Computed values

At the r2SCAN on HSE06 geometries level, a defect pair of As on a lattice site and Zn on a lattice site in Si (charge +1, spin 1, about C3v symmetry, nucleus: Si with 3 Si at 2.33 to 2.35 Å and 1 Zn at 2.44 Å, 2.44 Å from the atom with the most spin, mean of 3 alike) (remark: the ground state is unsure; probably depends on the cell's size; the isotropic part lacks core polarization) shows a Fermi-contact hyperfine coupling a for silicon-29 of -27.2 MHz and an A_dip(²⁹Si) (A∥ = A_iso + 2A_dip) of -10.5 MHz.

At the DD-PBE0 on HSE06 geometries level, a defect pair of the Si vacancy and interstitial F in 4H-SiC (space group P6_3mc) (4H polytype, charge -2, spin 1/2, on the quasi-cubic site of Si, about Cs symmetry, nucleus: Si with 4 C at 1.83 to 1.90 Å, 1.83 Å from the atom with the most spin) (remark: the isotropic part lacks core polarization) shows a Fermi-contact hyperfine coupling a for silicon-29 of 29.0 MHz and an A_dip(²⁹Si) (A∥ = A_iso + 2A_dip) of 0.98 MHz.